Simulation summary

MgN3Ta2 (No. 193) was studied in r2SCAN, at 300 K with vibrations, where its r2SCAN volume at 300 K including vibrational effects equals 10.32 Å3/atom.

Within r2SCAN, at 300 K with vibrations, FeB-type SiTi (No. 62) is found to have a r2SCAN volume at 300 K including vibrational effects of 14.89 Å3/atom.

As3CuSn2 (No. 9) was studied in r2SCAN, at 300 K with vibrations, where its r2SCAN volume at 300 K including vibrational effects equals 25.76 Å3/atom.

Within r2SCAN, at 300 K with vibrations, YMgCo2Ni2 (Imm2) is found to have a r2SCAN volume at 300 K including vibrational effects of 14.49 Å3/atom.